Calculated properties

exit-channel complex of the protolysis Rh(CH₂CHCH₂)(CO)₂(g) + HI(g) → RhI(CO)₂(g) + CH₃CHCH₂(g), calculated as a singlet by PBE0-D3(BJ)//ωB97X-D3(BJ) (remark: not checked against measurements) → ΔH_298 with respect to the isolated reactants -121.2 kJ/mol
prereaction complex for gas-phase formation of Rh(SiH₂Cl)Cl₂(PF₃)₂ from RhCl(PF₃)₂ and SiH₂Cl₂ by oxidative addition (OA), calculated as a singlet by r2SCAN-D4//ωB97X-D3(BJ) (remark: not checked against measurements) → ΔH_298 with respect to the isolated reactants -69.4 kJ/mol
reactant adduct in the vapor-phase ligand-exchange step SiHCl₃ + Al(C₂H₅)₃ → SiHCl₂CH₂CH₃ + Al(C₂H₅)₂Cl, calculated as a singlet by PBE0-D3(BJ)//ωB97X-D3(BJ) (remark: not checked against measurements) → ΔH_298 with respect to the isolated reactants -24.1 kJ/mol
reactant adduct in the vapor-phase ligand-exchange step WF₆ + AlCl₃ → WClF₅ + AlCl₂F, calculated as a singlet by ωB97M-V//ωB97X-D3(BJ) (remark: not checked against measurements) → ΔH_298 with respect to the isolated reactants -38.0 kJ/mol
prereaction complex for gas-phase formation of IrHCl₄ from IrCl₃ and HCl by oxidative addition (OA), triplet state by r2SCAN-D4//ωB97X-D3(BJ) (remark: not checked against measurements; strong spin-orbit coupling is left out) → ΔH_298 with respect to the isolated reactants -55.5 kJ/mol
the reactant complex of the gas-phase addition MoO2I2 + NH3 → MoO(NH2)(OH)I2, singlet by PBE0-D3(BJ)//ωB97X-D3(BJ) (remark: not checked against measurements) → ΔH_298 with respect to the isolated reactants -60.4 kJ/mol
reactant complex of the gas-phase reaction Zr(N(CH3)2)4 + SiH3NHSiH3 → Zr(N(SiH3)2)(N(CH3)2)3 + HN(CH3)2, singlet; second reactant: a molecular model of an imide bridge; surface modeled: silicon nitride by ωB97M-V//ωB97X-D3(BJ) (remark: not checked against measurements) → ΔH_298 with respect to the isolated reactants -42.1 kJ/mol
reactant adduct in the vapor-phase ligand-exchange step ScCl₃ + Si₂H₆ → ScHCl₂ + SiH₃SiH₂Cl, calculated as a singlet by PW6B95-D3(BJ)//ωB97X-D3(BJ) (remark: not checked against measurements) → ΔH_298 with respect to the isolated reactants -51.0 kJ/mol
reactant adduct in the vapor-phase ligand-exchange step Ti(CH₃)Cl₃ + BH₃ → TiH(CH₃)Cl₂ + BH₂Cl, calculated as a singlet by PBE0-D3(BJ)//ωB97X-D3(BJ) (remark: not checked against measurements) → ΔH_298 with respect to the isolated reactants -154.7 kJ/mol
gas-phase ligand-exchange intermediate (reactants MoOF₄ + AlI₃, products MoOF₃I + AlFI₂), on the singlet surface but off the reaction path, with the old bonds as well as the new by r2SCAN-D4//ωB97X-D3(BJ) (remark: not checked against measurements) → ΔH_298 with respect to the isolated reactants -79.4 kJ/mol
encounter complex in the gas-phase addition reaction of MoOCl₄ with BH₃ yielding MoH(BH₂O)Cl₄, calculated as a singlet by ωB97M-V//ωB97X-D3(BJ) (remark: not checked against measurements) → ΔH_298 with respect to the isolated reactants -36.9 kJ/mol
reactant-side complex (gas-phase insertion, GeH₄ + SiH₂ → GeH₃SiH₃), calculated as a singlet by r2SCAN-D4//ωB97X-D3(BJ) (remark: not checked against measurements) → ΔH_298 with respect to the isolated reactants -60.3 kJ/mol